DFT results

Sn4La3Ba2 (space group P2_1/c, no. 14)
functional: r2SCAN meta-GGA
net magnetic moment μ: 0.1 μ_B/atom

NiCuSbS3 (space group P2_12_12_1, no. 19)
functional: r²SCAN shifted to the HSE06 gap
RI at 589 nm (along a): 3.94
refractive index n_b at 589 nm: 4.98
refractive index n in the crystallographic c direction at λ = 589 nm: 4.91